Computed values

crystal & space group & theory & computed bandgap energy [eV] \\
\hline
PaCsTe2Cl & P21/m & r2SCAN+rVV10 & 0.77 \\